Be2RuC6N6 (Immm, #71) by r2SCAN+rVV10 → net magnetic moment μ 0.00 μB per atom
NaSbSCl2 (Cmcm, #63) by r²SCAN → net magnetic moment μ 0.00 μB per atom
CaLi2SiO4 (Pc, #7) by GGA-PBEsol → net magnetic moment μ 0.00 μB per atom
Ag3Na3Sb2 (R-3m, #166) by GGA-PBE → net magnetic moment μ 0.00 μB per atom